First-principles data

PbCdSe2 in R-3m was studied in DFT (PBEsol) (remark: doubtful: the gap is so narrow that the bands may be inverted), where its CBM effective mass equals 0.19 m_e.